Simulation summary

Pt(111) (clean surface), reaction Hf(NMe2)4 → Hf(NMe2)3* + NMe2* (Hf(NMe2)4 = tetrakis(dimethylamido)hafnium) at a full inhibitor layer of 3-hexyne (bound by hexyne → C6H9* + ½ H2; 3.0 per nm²), less one molecule per cell,, A = 1.67 nm², P = 10 Pa by transition-state theory on optB88-vdW//r2SCAN+rVV10 (remark: not checked against measurements; an unconfirmed saddle; with estimated vibrations) → log10 of the forward rate constant from the adsorbed state (s⁻¹) at 250 °C -9.4
low-density a-InGaZnO4 model with ρ = 4.75 g·cm⁻³, In atom (bonded to 5 O; 3.10 Å from the defect) at an O vacancy holding one H (charge +1; as H on metal; the missing O was bonded to 1 Ga and 2 Zn; nearest metals Ga at 1.8 Å, Zn at 2.1 Å, Zn at 2.8 Å, In at 3.1 Å and Ga at 3.7 Å) by HSE06 on r2SCAN geometries (remark: such values missed their lab check, which had only other elements; a learned potential made the glass) → ¹¹⁵In NQCC (C_Q) -148 MHz
gas-phase reaction Hf(NiPr2)4 → HfH(NiPr2)3 + iPrN=CMe2 by ωB97M-V → modulus of the imaginary harmonic frequency of the transition structure 102 cm^-1, r‡(C···H), breaking 2.067 angstrom, r‡(Hf···N), breaking 2.499 angstrom, R_TS(Hf-H) for bond formation 1.894 angstrom
production of OH⁻ plus HfF2(OH) by dissociative attachment of a free electron to vapor-phase HfF2(OH)2 by PBE0-D3(BJ)//ωB97X-D3(BJ) (remark: not checked against measurements) → thermochemical reaction threshold ΔE(0 K) 3.99 eV
Al(iPr-amd) adsorbed on Al/Co-terminated CoAl(110), iPr-amd: N,N'-diisopropylacetamidinate by r2SCAN+rVV10//rev-vdW-DF2 (remark: the same calculation in rev-vdW-DF2 missed its lab check; the slab's lower magnetic state isn't used) → E_form using solid Al and CH4, NH3 and H2 gases as references 4.37 eV
r-TiO2 (rutile phase), (111) epi layer, imposed strain = 50% of the fully clamped value on MoO2, sp. gr. C2/c by r2SCAN+rVV10 (remark: not checked against measurements) → oxygen character of the valence-band-edge states 0.96, normalized projection of the CBM onto Ti atoms 0.96
*AlI4 → *AlI3 + *I on Al3Ta(110) (Al-terminated) by rev-vdW-DF2 (remark: this method missed its lab check; a bond is so stretched that an adsorbate may be little more than its pieces) → activation energy from the adsorbed reactant 0.03 eV
gas-phase reaction CuEt → CuH + C2H4 by transition-state theory on r2SCAN-D4//PBE0-D3(BJ) (remark: not checked against measurements) → log10 of the HPL rate constant k∞ in s⁻¹ at 200 °C -6.0, log10 of the HPL rate constant k∞ in s⁻¹ at 300 °C -2.7, log10 of the HPL rate constant k∞ in s⁻¹ at 400 °C -0.4
an O vacancy near the interface of amorphous HfO2 on amorphous InGa3Zn2O8, 6.3 Å into the amorphous InGa3Zn2O8 from interface 2, at a site bonded to 3 Ga + 1 Zn by hybrid DFT (HSE06) (remark: one site in one model; a nearby site is lower; a lower state of another sort isn't counted; a lower structure may be missing; this method missed its lab check) → U_eff (q = +1) -1.17 eV
polar o-HfO2 with 3.12% of the cations replaced by Sr and 1.56% of the O sites left vacant as compensation, (001) thin film under -3% biaxial strain, one quasirandom Hf31SrO63 supercell by DFT (LDA) (remark: not checked against measurements) → mean static k value at fixed strain 19.6, static dielectric constant normal to the film at fixed strain 21.2, average ion-clamped dielectric constant ε_∞ 5.14, ε_11^S (static, a = long axis) 17.4, ε_b at fixed strain (static) 20.3, static dielectric constant parallel to the polarization axis c at constant strain 21.2
gas-phase ion-pair formation e⁻ + CHCl=CHCl → CHCl⁺ + CHCl⁻ + e⁻, parent molecule: (Z)-1,2-dichloroethylene by B2GP-PLYP-D3(BJ)//ωB97X-D3(BJ) (remark: not checked against measurements) → thermochemical reaction threshold ΔE(0 K) 14.46 eV
2H-aluminium nitride, substitutional arsenic on the nitrogen site, charge +3, spin 1/2, about C1 symmetry, nucleus: Al with 4 N at 1.86 to 1.91 Å, 4.97 Å from the atom with the most spin by PBEsol on HSE06 geometries (remark: the sign means little, as η is near 1) → ²⁷Al C_Q -3.70 MHz
Al3Sc [Pm-3m], dissolved Li, rich limits set by the pure elements or spontaneous vacancies, ignoring other compounds by DFT (r2SCAN) (remark: this method missed its lab check) → Al-rich equilibrium activation enthalpy of diffusion via V_Al, with its most stable site as the zero of energy 3.26 eV, equilibrium E_a for Al-vacancy-assisted diffusion from the ground-state site, Sc-rich 2.04 eV
amorphous InGaZnO_x (In/Ga/Zn molar ratio 10/1/1), O atom (bonded to 3 In and 1 Zn; 2.70 Å from the defect) at interstitial H (charge -1; as a hydroxyl; nearest metals In at 2.6 Å, Zn at 2.6 Å, In at 2.7 Å, In at 2.8 Å and Zn at 2.9 Å) by HSE06 on r2SCAN geometries (remark: such values missed their lab check; a learned potential made the glass; it may ionize in a larger cell; metals trap two of the electrons, and in HSE06 such forms are almost never as stable as charge +1) → ¹⁷O quadrupolar coupling constant C_Q -2.10 MHz
O_i defect in amorphous In-Ga-Zn oxide, cation ratio In:Ga:Zn = 3:1:2, site mean by DFT (r2SCAN) (remark: a learned potential made the glass; not checked against measurements, and a related check on crystals missed) → transition level (0/2−) above E_v 0.53 eV
an O vacancy in amorphous In-Ga-Zn oxide (In:Ga:Zn = 5:1:3), 168-atom sample no. 4 by HSE06 + transition-state theory with r2SCAN prefactors (remark: a learned potential made the glass; not checked against measurements; corrected for the glass's own relaxation) → E_a from an Arrhenius fit of the defect diffusivity over 100–400 °C, charge state +2 1.73 eV, log10 of the diffusion pre-exponential factor D_0 in cm²/s, charge state +2, 100 to 400 °C -1.2